Computed values

crystal & symmetry & system & functional & remark & result & experiment \\
\hline
rutile (TiO$_{2}$) & - & - & DFT-r2SCAN & - & hole mass (harmonic mean over directions) 2.484 m_e & TiO2 (anatase, I41/amd): hole mass = 0.8 m_e (298 K) \\
demicheleite-(I) (BiSI) & Pnma & - & DFT (LDA) & - & hole mass (harmonic mean over directions) 1.327 m_e & - \\
HgZn3Te4 & Amm2 & -2% uniaxial strain along [010] & DFT-PBEsol & - & hole mass (harmonic mean over directions) 0.119 m_e; energy relative to the unstrained cell 2.257 meV/atom; uniaxial stress, positive in tension -1.188 GPa & - \\
tetragonal Sr$_{2}$TiZrO$_{6}$ & P4/mmm, tetragonal & at a pressure of 4.5 GPa & DFT-PBEsol & doubtful & hole mass (harmonic mean over directions) 1.230 m_e & - \\
hexagonal ordered W$_{0.25}$Mo$_{0.75}$S$_{2}$ & P$\bar{6}$m2, hexagonal & uniaxial strain ε = -1.5% along [11$\bar{2}$0] & DFT-r2SCAN & - & hole mass (harmonic mean over directions) 0.709 m_e & - \\
AlNbO4 & P-4m2 & - & DFT-PBEsol & doubtful & hole mass (harmonic mean over directions) 1.026 m_e & - \\
monoclinic GeSi$_{2}$N$_{4}$ & Pm, monoclinic & biaxially strained by -1% in the (100) plane & DFT-PBEsol & - & hole mass (harmonic mean over directions) 1.184 m_e; energy relative to the unstrained cell 2.844 meV/atom; mean in-plane stress, positive in tension -4.194 GPa & - \\
WMoSe4 & - & sheet, -0.8% biaxial strain in its plane & optB86b-vdW & - & hole mass (harmonic mean over directions) 0.552 m_e & - \\
monoclinic SiO$_{2}$ & C2/c, monoclinic & uniaxially strained by +3% along [001], zero transverse strain & revPBE+D3(BJ) & doubtful & hole mass (harmonic mean over directions) 1.918 m_e & - \\
Ge2Si & I-4m2 & - & rev-vdW-DF2 & - & hole mass (harmonic mean over directions) 0.088 m_e & - \\
hexagonal CsCdBr$_{3}$ & P6$_{3}$/mmc, hexagonal & - & PBE+D3(BJ) & doubtful & hole mass (harmonic mean over directions) 1.000 m_e & - \\
orthorhombic Al$_{4}$PAs$_{2}$Sb & Amm2, orthorhombic & - & DFT-PBE & - & hole mass (harmonic mean over directions) 0.230 m_e & - \\
trigonal PbSiN$_{2}$ & P3m1, trigonal & +1% equibiaxial strain in (0001), other strain components zero & r2SCAN+rVV10 & - & hole mass (harmonic mean over directions) 0.482 m_e; energy relative to the unstrained cell 3.355 meV/atom; mean in-plane stress, positive in tension 3.461 GPa & - \\
Zn5Se4Te & I-4m2 & - & DFT-r2SCAN & - & hole mass (harmonic mean over directions) 0.296 m_e & - \\
monoclinic YSc$_{2}$In$_{3}$N$_{6}$ & C2/m, monoclinic & biaxially strained by +1.5% in the (010) plane & DFT-PBE & - & hole mass (harmonic mean over directions) 0.569 m_e & - \\
orthorhombic Pb$_{3}$HfTi$_{2}$O$_{9}$ & Cmmm, orthorhombic & - & DFT (LDA) & - & hole mass (harmonic mean over directions) 0.433 m_e & - \\
orthorhombic CuHgSBr & Pmma, orthorhombic & biaxially strained by +2% in the (100) plane & DFT-PBE & doubtful & hole mass (harmonic mean over directions) 1.130 m_e & - \\
orthorhombic CaHfO$_{3}$ & - & - & DFT-PBE & - & hole mass (harmonic mean over directions) 0.879 m_e & - \\
Bi$_{2}$Te$_{3}$ & - & atomically thin sheet & PBEsol+D3 & doubtful & hole mass (harmonic mean over directions) 0.643 m_e & - \\
rhombohedral Li$_{2}$NbBiO$_{6}$ & R3, rhombohedral & - & AM05 & - & hole mass (harmonic mean over directions) 2.203 m_e & - \\
monoclinic ordered Sc$_{0.875}$In$_{0.125}$N & P2/m, monoclinic & uniaxially strained by -3.6% along [001], zero transverse strain & DFT-PBE & doubtful: the gap is so narrow that the bands may be inverted & hole mass (harmonic mean over directions) 0.393 m_e & - \\
Na3MnCPO7 & P21/m & -1% uniaxial strain along [001] & DFT-PBEsol & doubtful & hole mass (harmonic mean over directions) 1.983 m_e & - \\
InGa3Se3S & P3m1 & +2% biaxial strain in the (0001) plane, other dimensions held & PBE+D3(BJ) & - & hole mass (harmonic mean over directions) 0.201 m_e; energy relative to the unstrained cell 6.511 meV/atom; mean in-plane stress, positive in tension 2.008 GPa & - \\
rhombohedral ordered Ge$_{0.625}$Si$_{0.375}$ & R3m, rhombohedral & uniaxially strained by +2.25% along [0001], zero transverse strain & LAK & - & hole mass (harmonic mean over directions) 0.131 m_e & - \\